MACE-MPA-0 (machine-learned potential) gives Mo1 Re3 (I4/mmm) a formation energy of 0.1 eV/atom.
PET-OMat-S (machine-learned potential) predicts that N2 Nb1 V1 (P3m1) has a formation energy of -0.8 eV/atom.